Relaxed structures from a DFT study of AlCl3 adsorbed on Al/Ni-terminated NiAl(110) precovered with 3.7 (Cp) per nm²

They can include metastable forms and reference structures, such as a clean host or a free molecule. Learned potentials proposed many of the starting structures, and made any amorphous part.

A slab (Al57C30Cl3H30Ni56), relaxed in rev-vdW-DF2 with the first 56 atoms held:
176
Lattice="14.112 0 0 -4.704 11.6418 0 0 0 25" pbc="T T F"
Ni 0 0 6
Ni 7.056 0 6
Al 4.704 0.832 6
Al 11.76 0.832 6
Ni 2.352 1.663 6
Ni 9.408 1.663 6
Al 0 2.495 6
Al 7.056 2.495 6
Ni 4.704 3.326 6
Ni 11.76 3.326 6
Al 2.352 4.158 6
Al 9.408 4.158 6
Ni 0 4.989 6
Ni 7.056 4.989 6
Al -2.352 5.821 6
Al 4.704 5.821 6
Ni 2.352 6.652 6
Ni 9.408 6.652 6
Al 0 7.484 6
Al 7.056 7.484 6
Ni -2.352 8.316 6
Ni 4.704 8.316 6
Al 2.352 9.147 6
Al 9.408 9.147 6
Ni 0 9.979 6
Ni 7.056 9.979 6
Al -2.352 10.81 6
Al 4.704 10.81 6
Ni 3.528 0 8.037
Ni 10.584 0 8.037
Al 1.176 0.832 8.037
Al 8.232 0.832 8.037
Ni 5.88 1.663 8.037
Ni 12.936 1.663 8.037
Al 3.528 2.495 8.037
Al 10.584 2.495 8.037
Ni 1.176 3.326 8.037
Ni 8.232 3.326 8.037
Al -1.176 4.158 8.037
Al 5.88 4.158 8.037
Ni 3.528 4.989 8.037
Ni 10.584 4.989 8.037
Al 1.176 5.821 8.037
Al 8.232 5.821 8.037
Ni -1.176 6.652 8.037
Ni 5.88 6.652 8.037
Al 3.528 7.484 8.037
Al 10.584 7.484 8.037
Ni 1.176 8.316 8.037
Ni 8.232 8.316 8.037
Al -1.176 9.147 8.037
Al 5.88 9.147 8.037
Ni -3.528 9.979 8.037
Ni 3.528 9.979 8.037
Al 1.176 10.81 8.037
Al 8.232 10.81 8.037
Al 11.767 0.805 10.014
Al 7.077 2.477 10.049
Ni 11.75 3.278 10.016
Al 9.428 4.144 10.022
Al 11.765 5.779 9.997
Ni 7.065 9.961 10.005
Al 4.73 10.799 10.016
Al 4.751 0.814 10.066
Ni 2.368 1.628 10.076
Ni 9.426 1.657 10.055
Al 0.014 2.468 10.052
Ni 4.723 3.303 10.116
Al 2.351 4.104 10.058
Ni 0.029 4.958 10.098
Ni 7.087 4.984 10.146
Al 4.753 5.818 10.052
Ni 2.374 6.626 10.066
Ni 9.423 6.657 10.067
Al 0.026 7.458 10.061
Al 7.053 7.463 10.06
Ni -2.358 8.272 10.094
Ni 4.722 8.29 10.072
Al 2.356 9.113 10.058
Al 9.434 9.142 10.059
Ni 0.01 9.943 10.141
Al -2.36 10.753 10.051
Ni -4.674 11.618 10.079
Ni 2.383 11.626 10.091
Ni 10.608 0.004 11.933
Ni 12.898 1.597 11.916
Ni 8.315 3.32 11.934
Ni 10.615 4.939 11.92
Ni 3.563 4.972 11.877
Ni -1.217 6.56 11.886
Ni 8.247 8.304 11.92
Ni 3.599 9.963 11.902
Ni -1.185 11.586 11.885
Ni 5.988 1.672 12.024
Ni 1.128 3.278 12.033
Ni 1.19 8.281 12.036
Al -1.225 4.1 12.107
Ni 5.926 6.627 12.096
Ni -3.537 9.931 12.076
Al 8.202 10.781 12.125
Al 1.198 0.791 12.211
Al 8.299 0.773 12.228
Al 3.549 2.441 12.201
Al 5.912 4.143 12.192
Al 1.217 5.773 12.193
Al 8.331 5.796 12.185
Al 3.548 7.454 12.181
Al -1.192 9.063 12.208
Al 5.912 9.17 12.154
Al 1.226 10.768 12.202
Al 10.613 7.397 12.272
Al 10.624 2.462 12.374
H 0.936 8.423 13.84
H 6.014 2.007 13.922
H 0.868 3.451 13.903
C 1.597 2.607 14.004
C 1.585 7.513 13.992
H -3.674 10.192 14.045
C 6.458 0.995 14.051
C -3.079 9.26 14.139
C 5.991 5.977 14.255
C 0.906 11.494 14.341
H -0.176 11.593 14.268
C 2.958 2.842 14.444
H 3.388 3.843 14.425
H -0.071 6.04 14.368
H 5.078 6.54 14.419
C 7.304 6.526 14.367
H 7.494 7.595 14.443
C 6.108 4.552 14.491
C 0.993 6.267 14.453
H 12.562 0.166 14.595
H 0.164 1.01 14.627
C 1.194 1.353 14.583
C 8.216 5.458 14.618
H 9.376 7.857 14.605
C 10.448 8.015 14.563
C -1.711 9.241 14.592
H 5.379 10.808 14.63
C 7.7 0.76 14.733
C 7.471 4.264 14.718
C 2.858 7.627 14.659
H 3.473 8.529 14.651
H -1.084 10.123 14.653
H 8.54 1.448 14.818
H 5.283 3.905 14.784
H 9.283 5.54 14.812
Cl 10.739 2.748 14.962
H 7.887 3.297 14.983
C 1.614 10.651 15.236
C 3.31 1.794 15.333
C -2.688 7.293 15.291
C -1.511 8.047 15.323
C 6.209 10.503 15.263
C 2.248 0.886 15.401
C 1.865 5.705 15.413
C 2.994 6.527 15.533
C 2.883 11.194 15.452
C 7.424 11.291 15.468
H 1.232 9.739 15.692
H 11.284 6.316 15.754
H -0.596 7.767 15.84
H 4.247 1.714 15.884
H 1.664 4.805 15.992
H -2.486 11.629 16.015
C 6.271 9.391 16.078
H 3.653 10.787 16.105
H 3.821 6.358 16.221
H 5.476 8.658 16.228
C 8.254 10.496 16.38
Al 11.59 1.306 16.527
H 9.242 10.781 16.738
C 7.534 9.387 16.765
Cl -0.814 2.387 17.242
H 7.849 8.644 17.497
Cl 10.033 1.019 17.946

A slab (Al57C30Cl3H30Ni56), relaxed in rev-vdW-DF2 with the first 56 atoms held:
176
Lattice="14.112 0 0 -4.704 11.6418 0 0 0 25" pbc="T T F"
Ni 0 0 6
Ni 7.056 0 6
Al 4.704 0.832 6
Al 11.76 0.832 6
Ni 2.352 1.663 6
Ni 9.408 1.663 6
Al 0 2.495 6
Al 7.056 2.495 6
Ni 4.704 3.326 6
Ni 11.76 3.326 6
Al 2.352 4.158 6
Al 9.408 4.158 6
Ni 0 4.989 6
Ni 7.056 4.989 6
Al -2.352 5.821 6
Al 4.704 5.821 6
Ni 2.352 6.652 6
Ni 9.408 6.652 6
Al 0 7.484 6
Al 7.056 7.484 6
Ni -2.352 8.316 6
Ni 4.704 8.316 6
Al 2.352 9.147 6
Al 9.408 9.147 6
Ni 0 9.979 6
Ni 7.056 9.979 6
Al -2.352 10.81 6
Al 4.704 10.81 6
Ni 3.528 0 8.037
Ni 10.584 0 8.037
Al 1.176 0.832 8.037
Al 8.232 0.832 8.037
Ni 5.88 1.663 8.037
Ni 12.936 1.663 8.037
Al 3.528 2.495 8.037
Al 10.584 2.495 8.037
Ni 1.176 3.326 8.037
Ni 8.232 3.326 8.037
Al -1.176 4.158 8.037
Al 5.88 4.158 8.037
Ni 3.528 4.989 8.037
Ni 10.584 4.989 8.037
Al 1.176 5.821 8.037
Al 8.232 5.821 8.037
Ni -1.176 6.652 8.037
Ni 5.88 6.652 8.037
Al 3.528 7.484 8.037
Al 10.584 7.484 8.037
Ni 1.176 8.316 8.037
Ni 8.232 8.316 8.037
Al -1.176 9.147 8.037
Al 5.88 9.147 8.037
Ni -3.528 9.979 8.037
Ni 3.528 9.979 8.037
Al 1.176 10.81 8.037
Al 8.232 10.81 8.037
Al 0.022 2.478 10.04
Al 7.071 2.454 10.049
Ni 11.777 3.3 9.992
Al 9.444 4.138 10.011
Al 11.77 5.784 10.016
Al 0.027 7.446 10.047
Al 9.446 9.146 10.035
Al -2.354 10.767 10.027
Al 4.751 10.79 10.04
Ni -4.705 11.64 10.046
Al 4.743 0.803 10.054
Al 11.758 0.8 10.055
Ni 2.362 1.623 10.073
Ni 9.427 1.624 10.081
Ni 4.731 3.287 10.128
Al 2.354 4.094 10.065
Ni 0.026 4.95 10.086
Ni 7.098 4.966 10.097
Al 4.764 5.805 10.05
Ni 2.382 6.61 10.068
Ni 9.418 6.641 10.074
Al 7.067 7.452 10.055
Ni -2.344 8.279 10.085
Ni 4.733 8.289 10.116
Al 2.352 9.081 10.063
Ni 0.027 9.937 10.099
Ni 7.087 9.965 10.073
Ni 2.368 11.594 10.069
Ni 12.961 1.632 11.909
Ni 8.321 3.295 11.892
Ni 3.592 4.946 11.874
Ni 10.613 4.949 11.942
Ni -1.174 6.568 11.912
Ni 8.299 8.307 11.893
Ni 3.579 9.93 11.876
Ni -1.177 11.562 11.882
Ni 5.921 1.634 12.024
Ni 1.149 8.209 12.046
Ni -3.479 9.92 12.004
Ni 5.903 11.602 12.049
Al 10.639 2.498 12.138
Ni 1.12 3.238 12.052
Al -1.22 4.114 12.143
Ni 5.961 6.622 12.057
Al 1.216 0.764 12.201
Al 8.247 0.768 12.165
Al 3.544 2.418 12.204
Al 5.959 4.122 12.209
Al 1.244 5.738 12.169
Al 8.315 5.751 12.236
Al 3.573 7.418 12.216
Al 10.626 7.394 12.22
Al -1.164 9.076 12.172
Al 5.973 9.123 12.217
Al 1.221 10.733 12.209
Al 8.296 10.789 12.216
H 5.866 1.898 13.847
H 0.842 3.339 13.949
H 0.834 8.212 13.917
H 10.12 0.052 13.985
C 6.447 0.942 13.974
H 5.895 6.873 13.981
C 1.628 7.43 14.017
C 1.603 2.532 14.073
C 6.504 5.951 14.104
C 6.241 10.967 14.105
H 3.337 3.863 14.316
C 2.984 2.838 14.388
C 2.962 7.808 14.446
H 9.346 8.45 14.435
H 3.274 8.851 14.41
H -3.013 10.417 14.368
H 0.001 11.283 14.442
H 12.58 0.757 14.536
C 7.771 0.942 14.55
H 8.441 1.804 14.543
C 5.947 4.697 14.544
C 7.871 5.964 14.548
C 10.418 8.284 14.491
C -2.752 9.366 14.454
C 1.086 11.389 14.466
H 4.879 4.527 14.617
H 0.415 5.615 14.616
C 1.366 6.148 14.627
H 8.488 6.854 14.575
H 5.045 9.14 14.644
C 6.016 9.626 14.602
C 7.529 11.369 14.598
C 1.303 1.3 14.741
H 0.319 0.85 14.818
C -1.497 8.865 14.838
C 11.091 7.125 14.915
H 10.665 6.137 15.068
H -0.612 9.456 15.061
C -1.669 7.482 15.201
C 3.453 1.848 15.288
C 6.941 4.017 15.291
C 8.113 4.774 15.277
H -0.854 6.766 15.301
C 3.427 6.826 15.353
C 7.124 9.27 15.4
C 8.046 10.332 15.399
C 1.97 10.744 15.366
C 3.171 11.462 15.404
C 2.437 0.908 15.486
C 2.46 5.819 15.454
H 4.435 1.825 15.757
H 6.806 3.068 15.805
H 9.052 4.508 15.763
H 4.367 6.859 15.903
H 7.233 8.341 15.958
H 1.735 9.862 15.96
H 8.985 10.346 15.952
H 4.036 11.216 16.019
H 2.495 0.038 16.141
H 2.512 4.949 16.105
Al -1.804 7.684 17.36
Cl 0.203 8.268 17.824
Cl -3.27 9.159 17.847
Cl -2.285 5.691 17.956

A slab (Al57C30Cl3H30Ni56), relaxed in rev-vdW-DF2 with the first 56 atoms held:
176
Lattice="14.112 0 0 -4.704 11.6418 0 0 0 25" pbc="T T F"
Ni 0 0 6
Ni 7.056 0 6
Al 4.704 0.832 6
Al 11.76 0.832 6
Ni 2.352 1.663 6
Ni 9.408 1.663 6
Al 0 2.495 6
Al 7.056 2.495 6
Ni 4.704 3.326 6
Ni 11.76 3.326 6
Al 2.352 4.158 6
Al 9.408 4.158 6
Ni 0 4.989 6
Ni 7.056 4.989 6
Al -2.352 5.821 6
Al 4.704 5.821 6
Ni 2.352 6.652 6
Ni 9.408 6.652 6
Al 0 7.484 6
Al 7.056 7.484 6
Ni -2.352 8.316 6
Ni 4.704 8.316 6
Al 2.352 9.147 6
Al 9.408 9.147 6
Ni 0 9.979 6
Ni 7.056 9.979 6
Al -2.352 10.81 6
Al 4.704 10.81 6
Ni 3.528 0 8.037
Ni 10.584 0 8.037
Al 1.176 0.832 8.037
Al 8.232 0.832 8.037
Ni 5.88 1.663 8.037
Ni 12.936 1.663 8.037
Al 3.528 2.495 8.037
Al 10.584 2.495 8.037
Ni 1.176 3.326 8.037
Ni 8.232 3.326 8.037
Al -1.176 4.158 8.037
Al 5.88 4.158 8.037
Ni 3.528 4.989 8.037
Ni 10.584 4.989 8.037
Al 1.176 5.821 8.037
Al 8.232 5.821 8.037
Ni -1.176 6.652 8.037
Ni 5.88 6.652 8.037
Al 3.528 7.484 8.037
Al 10.584 7.484 8.037
Ni 1.176 8.316 8.037
Ni 8.232 8.316 8.037
Al -1.176 9.147 8.037
Al 5.88 9.147 8.037
Ni -3.528 9.979 8.037
Ni 3.528 9.979 8.037
Al 1.176 10.81 8.037
Al 8.232 10.81 8.037
Al 11.74 0.827 10.024
Al 7.076 2.513 10.008
Ni 4.687 3.303 10.02
Ni 11.735 3.307 10.024
Al 4.685 5.839 10.004
Al 11.723 5.827 10.034
Al -0.013 7.513 10.044
Ni -2.369 8.335 10.024
Al 4.737 10.818 10.009
Ni 7.091 0.031 10.096
Al 4.721 0.851 10.051
Ni 2.336 1.696 10.137
Ni 9.401 1.651 10.085
Al 0.002 2.507 10.053
Al 9.377 4.143 10.058
Al 2.34 4.175 10.07
Ni -0.021 5.002 10.137
Ni 7.067 5.047 10.076
Ni 2.357 6.678 10.117
Al 7.033 7.512 10.095
Ni 4.666 8.315 10.078
Al 9.379 9.126 10.059
Al 2.315 9.166 10.059
Ni -0.024 10.012 10.121
Ni 7.098 10.012 10.085
Al -2.335 10.865 10.059
Ni 9.402 11.639 10.096
Ni 9.366 6.66 10.172
Ni 12.877 1.646 11.904
Al 5.849 4.16 11.937
Ni -1.207 6.634 11.938
Ni -3.541 9.996 11.888
Ni 3.575 10.04 11.901
Ni 10.59 0.034 12.048
Ni 3.609 0.075 12.016
Ni 6.011 1.677 11.989
Ni 8.184 3.322 12.032
Ni 1.131 3.387 12.036
Ni 3.569 5.009 11.978
Ni 10.51 4.995 11.955
Ni 5.751 6.642 12.019
Ni 1.098 8.326 12.024
Al -1.29 4.138 12.106
Al 1.185 5.85 12.118
Ni 8.22 8.307 12.107
Al 5.891 9.221 12.052
Al 1.159 0.873 12.216
Al 3.526 2.529 12.16
Al 10.556 2.512 12.191
Al 8.179 5.798 12.233
Al 10.618 7.508 12.171
Al 3.473 7.572 12.217
Al -1.22 9.196 12.169
Al 1.221 10.787 12.171
Al 8.325 0.833 12.26
Al 8.23 10.832 12.279
H 5.921 1.568 13.715
H -0.831 11.613 13.741
H 5.846 6.764 13.769
C 3.176 0.859 13.947
C 6.994 1.947 13.875
H 0.989 7.941 13.885
C 4.73 6.653 13.958
C 1.06 4.114 14.125
C 0.519 8.936 14.053
C -0.25 3.547 14.223
H 6.458 4.122 14.232
H -3.302 11.191 14.243
H 1.985 3.587 14.336
C 0.921 5.536 14.299
C 8.289 7.799 14.339
Al 10.886 0.191 14.38
C 1.833 0.536 14.417
H -0.478 2.494 14.355
C -1.18 4.617 14.405
H 4.394 8.844 14.425
C 7.074 3.269 14.505
C -0.45 5.825 14.454
C 8.163 6.368 14.503
C 9.684 8.094 14.456
H 10.102 9.092 14.55
H 2.437 9.956 14.497
H 4.613 4.477 14.606
H 11.877 4.494 14.624
H 1.734 6.196 14.595
C 10.388 6.876 14.637
C 4.109 7.81 14.604
H -1.633 8.448 14.609
H 7.499 8.508 14.581
C 1.354 9.993 14.582
C 9.452 5.817 14.678
H -0.827 6.801 14.727
C -0.77 9.101 14.694
Cl 8.315 11.055 14.743
H 3.084 11.638 14.725
C 7.723 1.073 14.794
C 3.663 1.881 14.837
C 4.317 5.508 14.761
H 7.239 5.865 14.778
H -2.67 6.77 14.849
H 4.662 2.311 14.852
H 9.667 4.764 14.852
Cl 11.129 2.173 15.297
C 0.613 10.715 15.534
C 1.576 1.303 15.576
C -0.682 10.17 15.597
C 7.765 3.167 15.704
C 3.395 7.369 15.717
C 2.689 2.116 15.824
C 3.539 5.961 15.817
C 8.167 1.82 15.873
Cl 5.277 10.599 15.934
H 0.982 11.551 16.125
H 0.671 1.25 16.181
H -1.49 10.529 16.233
H 7.939 3.974 16.413
H 2.858 8.011 16.414
H 2.79 2.826 16.645
H 3.085 5.333 16.582
H 8.718 1.421 16.72

A slab (Al57C30Cl3H30Ni56), relaxed in rev-vdW-DF2 with the first 56 atoms held:
176
Lattice="14.112 0 0 -4.704 11.6418 0 0 0 25" pbc="T T F"
Ni 0 0 6
Ni 7.056 0 6
Al 4.704 0.832 6
Al 11.76 0.832 6
Ni 2.352 1.663 6
Ni 9.408 1.663 6
Al 0 2.495 6
Al 7.056 2.495 6
Ni 4.704 3.326 6
Ni 11.76 3.326 6
Al 2.352 4.158 6
Al 9.408 4.158 6
Ni 0 4.989 6
Ni 7.056 4.989 6
Al -2.352 5.821 6
Al 4.704 5.821 6
Ni 2.352 6.652 6
Ni 9.408 6.652 6
Al 0 7.484 6
Al 7.056 7.484 6
Ni -2.352 8.316 6
Ni 4.704 8.316 6
Al 2.352 9.147 6
Al 9.408 9.147 6
Ni 0 9.979 6
Ni 7.056 9.979 6
Al -2.352 10.81 6
Al 4.704 10.81 6
Ni 3.528 0 8.037
Ni 10.584 0 8.037
Al 1.176 0.832 8.037
Al 8.232 0.832 8.037
Ni 5.88 1.663 8.037
Ni 12.936 1.663 8.037
Al 3.528 2.495 8.037
Al 10.584 2.495 8.037
Ni 1.176 3.326 8.037
Ni 8.232 3.326 8.037
Al -1.176 4.158 8.037
Al 5.88 4.158 8.037
Ni 3.528 4.989 8.037
Ni 10.584 4.989 8.037
Al 1.176 5.821 8.037
Al 8.232 5.821 8.037
Ni -1.176 6.652 8.037
Ni 5.88 6.652 8.037
Al 3.528 7.484 8.037
Al 10.584 7.484 8.037
Ni 1.176 8.316 8.037
Ni 8.232 8.316 8.037
Al -1.176 9.147 8.037
Al 5.88 9.147 8.037
Ni -3.528 9.979 8.037
Ni 3.528 9.979 8.037
Al 1.176 10.81 8.037
Al 8.232 10.81 8.037
Al 0.022 2.479 10.038
Al 7.071 2.457 10.047
Ni 11.775 3.301 9.989
Al 9.442 4.137 10.008
Al 4.761 5.808 10.048
Al 11.768 5.784 10.013
Al 0.028 7.45 10.046
Al 9.449 9.149 10.047
Al -2.358 10.768 10.039
Al 4.75 10.79 10.04
Al 4.743 0.809 10.052
Al 11.759 0.8 10.054
Ni 2.361 1.627 10.072
Ni 9.426 1.623 10.084
Ni 4.729 3.291 10.126
Al 2.353 4.098 10.065
Ni 0.026 4.954 10.086
Ni 7.096 4.969 10.096
Ni 2.379 6.613 10.069
Ni 9.41 6.642 10.072
Al 7.061 7.452 10.055
Ni -2.344 8.284 10.088
Ni 4.728 8.291 10.115
Al 2.349 9.084 10.061
Ni 0.026 9.946 10.096
Ni 7.087 9.964 10.072
Ni -4.702 11.636 10.055
Ni 2.366 11.596 10.069
Ni 12.961 1.636 11.907
Ni 8.319 3.298 11.89
Ni 10.606 4.945 11.937
Ni 3.591 4.954 11.876
Ni -1.178 6.576 11.907
Ni 8.284 8.302 11.893
Ni 3.573 9.931 11.875
Ni -1.168 11.581 11.884
Ni 5.924 1.644 12.023
Ni 1.149 8.216 12.049
Ni 5.895 11.608 12.046
Al 10.639 2.5 12.136
Ni 1.116 3.247 12.05
Al -1.225 4.118 12.138
Ni 5.946 6.618 12.06
Ni -3.472 9.916 12.053
Al 1.214 0.775 12.189
Al 8.244 0.771 12.165
Al 3.545 2.429 12.203
Al 5.959 4.128 12.204
Al 1.238 5.745 12.173
Al 8.309 5.752 12.241
Al 3.565 7.423 12.22
Al 10.618 7.386 12.182
Al -1.157 9.089 12.156
Al 5.966 9.122 12.217
Al 1.221 10.74 12.21
Al 8.283 10.793 12.211
H 10.157 0.069 13.941
H 5.898 1.927 13.852
H 0.835 3.363 13.948
H 0.824 8.228 13.925
C 6.467 0.966 13.978
H 5.838 6.838 13.989
C 1.603 7.432 14.027
C 1.601 2.562 14.078
C 6.478 5.938 14.114
C 6.263 10.962 14.076
H 3.328 3.905 14.295
C 2.982 2.877 14.377
C 10.334 8.364 14.424
H 9.258 8.512 14.384
H 3.267 8.827 14.431
C -2.856 9.462 14.384
H -3.138 10.512 14.371
H 0.011 11.328 14.446
H 12.615 0.729 14.534
C 7.795 0.948 14.546
H 8.474 1.803 14.541
C 7.852 6.002 14.537
C 2.941 7.788 14.462
C 1.097 11.418 14.465
C 5.972 4.671 14.574
H 0.362 5.633 14.625
C 1.321 6.151 14.633
H 8.424 6.921 14.563
H 5.012 9.174 14.614
C 5.993 9.638 14.595
C 7.545 11.348 14.603
H 4.915 4.446 14.652
C -1.581 8.97 14.738
H 0.331 0.879 14.843
C 1.312 1.334 14.757
C 11.035 7.205 14.8
H 10.627 6.208 14.947
H -0.708 9.575 14.974
H -0.895 6.876 15.131
C -1.724 7.58 15.075
C 3.467 1.893 15.277
C 7 4.031 15.309
C 8.146 4.828 15.273
C 3.39 6.796 15.365
C 7.065 9.279 15.441
C 1.978 10.757 15.355
C 3.188 11.461 15.392
C 2.456 0.95 15.49
C 2.408 5.805 15.462
C 8.007 10.322 15.451
H 4.454 1.876 15.735
H 9.1 4.598 15.747
H 6.905 3.083 15.832
H 4.33 6.813 15.916
H 1.736 9.871 15.942
H 7.136 8.359 16.02
H 8.925 10.331 16.037
H 4.053 11.202 15.999
H 2.525 0.081 16.146
H 2.444 4.932 16.11
Al -1.819 7.691 17.242
Cl -2.242 5.66 17.746
Cl 0.181 8.296 17.705
Cl -3.305 9.113 17.811

A slab (Al57C30Cl3H30Ni56), relaxed in rev-vdW-DF2 with the first 56 atoms held:
176
Lattice="14.112 0 0 -4.704 11.6418 0 0 0 25" pbc="T T F"
Ni 0 0 6
Ni 7.056 0 6
Al 4.704 0.832 6
Al 11.76 0.832 6
Ni 2.352 1.663 6
Ni 9.408 1.663 6
Al 0 2.495 6
Al 7.056 2.495 6
Ni 4.704 3.326 6
Ni 11.76 3.326 6
Al 2.352 4.158 6
Al 9.408 4.158 6
Ni 0 4.989 6
Ni 7.056 4.989 6
Al -2.352 5.821 6
Al 4.704 5.821 6
Ni 2.352 6.652 6
Ni 9.408 6.652 6
Al 0 7.484 6
Al 7.056 7.484 6
Ni -2.352 8.316 6
Ni 4.704 8.316 6
Al 2.352 9.147 6
Al 9.408 9.147 6
Ni 0 9.979 6
Ni 7.056 9.979 6
Al -2.352 10.81 6
Al 4.704 10.81 6
Ni 3.528 0 8.037
Ni 10.584 0 8.037
Al 1.176 0.832 8.037
Al 8.232 0.832 8.037
Ni 5.88 1.663 8.037
Ni 12.936 1.663 8.037
Al 3.528 2.495 8.037
Al 10.584 2.495 8.037
Ni 1.176 3.326 8.037
Ni 8.232 3.326 8.037
Al -1.176 4.158 8.037
Al 5.88 4.158 8.037
Ni 3.528 4.989 8.037
Ni 10.584 4.989 8.037
Al 1.176 5.821 8.037
Al 8.232 5.821 8.037
Ni -1.176 6.652 8.037
Ni 5.88 6.652 8.037
Al 3.528 7.484 8.037
Al 10.584 7.484 8.037
Ni 1.176 8.316 8.037
Ni 8.232 8.316 8.037
Al -1.176 9.147 8.037
Al 5.88 9.147 8.037
Ni -3.528 9.979 8.037
Ni 3.528 9.979 8.037
Al 1.176 10.81 8.037
Al 8.232 10.81 8.037
Al 0.02 2.481 10.038
Al 7.07 2.459 10.047
Ni 11.774 3.303 9.989
Al 9.44 4.14 10.009
Al 4.76 5.81 10.048
Al 11.766 5.787 10.013
Al 0.026 7.452 10.046
Al 9.447 9.15 10.046
Al -2.359 10.77 10.038
Al 4.748 10.792 10.039
Al 4.742 0.811 10.052
Al 11.758 0.802 10.054
Ni 2.36 1.63 10.071
Ni 9.424 1.625 10.084
Ni 4.728 3.294 10.127
Al 2.352 4.1 10.064
Ni 0.024 4.956 10.087
Ni 7.095 4.972 10.096
Ni 2.378 6.615 10.069
Ni 9.408 6.644 10.073
Al 7.059 7.455 10.056
Ni -2.346 8.286 10.086
Ni 4.726 8.293 10.115
Al 2.347 9.086 10.061
Ni 0.024 9.948 10.097
Ni 7.085 9.967 10.071
Ni 2.364 11.599 10.069
Ni 9.408 11.639 10.055
Ni 12.958 1.64 11.907
Ni 8.316 3.303 11.891
Ni 10.604 4.949 11.938
Ni 3.588 4.957 11.875
Ni -1.183 6.579 11.907
Ni 8.282 8.307 11.893
Ni 3.57 9.935 11.875
Ni -1.172 11.583 11.883
Ni 5.921 1.649 12.023
Ni 1.115 3.252 12.049
Ni 1.146 8.221 12.048
Ni -3.476 9.922 12.049
Ni 5.891 11.613 12.045
Al 10.636 2.504 12.135
Al -1.227 4.121 12.138
Ni 5.943 6.623 12.061
Al 1.212 0.78 12.188
Al 8.241 0.775 12.164
Al 3.542 2.431 12.203
Al 5.956 4.133 12.204
Al 1.235 5.749 12.172
Al 8.307 5.757 12.242
Al 3.562 7.426 12.22
Al 10.615 7.391 12.186
Al -1.161 9.091 12.157
Al 5.962 9.127 12.216
Al 1.218 10.744 12.209
Al 8.28 10.797 12.212
H 10.148 0.077 13.941
H 5.893 1.935 13.852
H 0.841 3.373 13.943
H 0.819 8.237 13.921
C 6.461 0.973 13.977
H 5.836 6.849 13.991
C 1.594 7.436 14.023
C 1.602 2.567 14.073
C 6.476 5.948 14.115
C 6.254 10.97 14.076
H 3.335 3.902 14.296
C 2.984 2.876 14.379
C 10.331 8.373 14.429
H 9.256 8.522 14.385
H 3.264 8.819 14.44
C -2.857 9.47 14.384
H -3.138 10.52 14.363
H 0.003 11.336 14.443
H 12.606 0.737 14.532
C 7.788 0.954 14.546
H 8.468 1.808 14.543
C 7.85 6.011 14.537
C 2.932 7.783 14.465
C 1.09 11.424 14.462
C 5.969 4.682 14.573
H 0.338 5.644 14.609
C 1.301 6.155 14.623
H 8.423 6.93 14.564
H 5.003 9.182 14.614
C 5.985 9.647 14.595
C 7.537 11.355 14.6
H 4.911 4.459 14.652
C -1.583 8.979 14.744
H 0.32 0.892 14.837
C 1.304 1.342 14.754
C 11.03 7.217 14.817
H 10.62 6.222 14.969
H -0.71 9.584 14.977
C -1.73 7.592 15.091
H -0.902 6.888 15.158
C 3.459 1.892 15.284
C 6.997 4.039 15.307
C 8.143 4.836 15.272
C 3.37 6.785 15.367
C 7.058 9.286 15.438
C 8 10.329 15.447
C 1.969 10.762 15.352
C 3.179 11.465 15.391
C 2.442 0.955 15.496
C 2.381 5.799 15.457
H 4.443 1.872 15.748
H 9.097 4.604 15.745
H 6.901 3.091 15.829
H 4.308 6.794 15.922
H 1.726 9.876 15.937
H 7.129 8.367 16.017
H 8.919 10.339 16.032
H 4.044 11.205 16
H 2.409 4.924 16.102
H 2.503 0.089 16.155
Al -1.824 7.721 17.258
Cl 0.18 8.316 17.713
Cl -2.262 5.699 17.784
Cl -3.299 9.16 17.814
